| Formula | Space group | System | Theory | Remark | Result |
|---|---|---|---|---|---|
| MnP-type PtGe | - | H in an interstitial position | DFT (r2SCAN) | - | binding energy (BE) of one additional H atom -1.18 eV; relaxation volume Ω$_{rel}$ of an interstitial hydrogen atom 8.9 Å³; total magnetic moment of the cell with one extra H atom relative to the pristine cell 0.00 Bohr magnetons |
| antifluorite Be$_{2}$B | Fm$\bar{3}$m | H in an interstitial position | DFT (r2SCAN) | - | binding energy (BE) of one additional H atom -0.28 eV; relaxation volume Ω$_{rel}$ of an interstitial hydrogen atom 2.5 Å³; total magnetic moment of the cell with one extra H atom relative to the pristine cell 0.00 Bohr magnetons |
| HfNiCuSi$_{2}$ | P4/nmm | H in an interstitial position | DFT (r2SCAN) | - | binding energy (BE) of one additional H atom -0.85 eV; relaxation volume Ω$_{rel}$ of an interstitial hydrogen atom 2.2 Å³; total magnetic moment of the cell with one extra H atom relative to the pristine cell 0.00 Bohr magnetons |
| ZrPtGe | Pnma | H in an interstitial position | DFT (r2SCAN) | - | binding energy (BE) of one additional H atom -0.48 eV; relaxation volume Ω$_{rel}$ of an interstitial hydrogen atom 2.3 Å³; total magnetic moment of the cell with one extra H atom relative to the pristine cell 0.00 Bohr magnetons |
| Tb$_{2}$PtAl$_{6}$Si$_{4}$ | R$\bar{3}$m | H in an interstitial position | DFT (r2SCAN) | 4f moments left out | binding energy (BE) of one additional H atom -0.63 eV; relaxation volume Ω$_{rel}$ of an interstitial hydrogen atom 3.0 Å³; total magnetic moment of the cell with one extra H atom relative to the pristine cell 0.00 Bohr magnetons |
| CaLaPd$_{6}$ | P4/mmm | H in an interstitial position | BEEF-vdW | - | binding energy (BE) of one additional H atom 0.20 eV; relaxation volume Ω$_{rel}$ of an interstitial hydrogen atom 3.5 Å³; total magnetic moment of the cell with one extra H atom relative to the pristine cell 0.00 Bohr magnetons |
| Sc3Mg2Hf2Al13 | P4/mmm | interstitial H | DFT (r2SCAN) | - | binding energy (BE) of one additional H atom -0.12 eV; relaxation volume Ω$_{rel}$ of an interstitial hydrogen atom 0.3 Å³ |
| TbAl$_{2}$ | P6/mmm | H in an interstitial position | DFT (r2SCAN) | 4f moments left out | binding energy (BE) of one additional H atom 0.17 eV; relaxation volume Ω$_{rel}$ of an interstitial hydrogen atom 0.3 Å³; total magnetic moment of the cell with one extra H atom relative to the pristine cell 0.00 Bohr magnetons |